Simulation summary

formula, symmetry, case, functional, remark, me* [m₀]
orthorhombic MgPbSe₂, "Pmn2₁, no. 31", -, LDA, -, 0.39
rhombohedral CaMg₂O₆W, "R3, no. 146", -, GGA-PBEsol, -, 2.52
rhombohedral La₆MoS₁₂, "R3̄, no. 148", -, GGA-PBEsol, doubtful, 0.89
InMgF3, Pm-3m, -, mBJ, -, 0.46
InGaAl3Sb5, R3m, -, r²SCAN+rVV10, -, 0.07
cubic F₆MgSi, "Fm3̄m, no. 225", -, SCAN+rVV10, -, 0.58
CaB2GeO6, R-3, -, LDA, -, 1.28
AgAl3As2Te2, P-4m2, -, r²SCAN, -, 0.39
orthorhombic GaLaOSe₂, "Aem2, no. 39", -, GGA-PBEsol, -, 1.34
monoclinic Mg₂OS₃Sn, "Cm, no. 8", -, GGA-PBEsol, -, 0.23
tetragonal GaPt₂SbZr₂, "I4̄2d, no. 122", -, GLLB-SC, doubtful, 0.78
rhombohedral Cr₂NiO₆Sn, "R3, no. 146", -, HISS, doubtful, 1.64
monoclinic As₆Ga₄In₃N, "Cm, no. 8", -, HISS, -, 0.06
rhombohedral AgAlTe₂, "R3̄m, no. 166", -, r²SCAN+D3(BJ)-ATM, -, 0.31
orthorhombic AgH₂I₄Rb, "I222, no. 23", -, r²SCAN, -, 0.34
NaRbBi2O4, C2, -, r²SCAN+D3(BJ)-ATM, -, 0.59
rhombohedral ordered Sc₀.₅Al₀.₅N, "R3m, no. 160", -, LDA, doubtful, 1.64
rhombohedral AsIr₄Sb₃Se₄, "R3, no. 146", -, WC, -, 0.35
monoclinic Ag₂BaS₂SiTe₂, "C2, no. 5", -, r²SCAN, -, 0.49
tetragonal Cu₂O₅Sc₂Se₂Sr₃, "I4/mmm, no. 139", -, GGA-PBEsol, -, 0.29
orthorhombic AsBInN, "Amm2, no. 38", -, vdW-DF, -, 0.24
cubic IrNbPb, "F4̄3m, no. 216", -, v2-sregTM, -, 0.26
rhombohedral Cl₆NaRb₂Tl, "R3̄, no. 148", -, GGA-PBEsol, -, 0.58
rhombohedral S₆SbScZn₂, "R3, no. 146", -, GGA-PBEsol, -, 0.50
half-Heusler HfIrSb, -, -, LAK, -, 0.19
tetragonal Ba₂S₂Se₂Zr, "I4/mmm, no. 139", -, GGA-PBEsol, doubtful: the gap is so narrow that the bands may be inverted, 0.23
orthorhombic O₄PbSr₃, "Amm2, no. 38", -, HSE, -, 0.70
BaSrSn2S4, P2/m, -, WC, -, 0.26
triclinic PS₂Se₂Tl, "P1, no. 1", -, GGA-PBEsol, doubtful, 0.20
Ag2ScAlO4, P-3m1, 1 + 1 superlattice, GGA-PBEsol, -, 0.49
monoclinic ordered BaSi₀.₅Ge₀.₅Se₃, "C2, no. 5", -, HISS, -, 0.50
MgZnHg2S4, I-42m, -, GLLB-SC, -, 0.17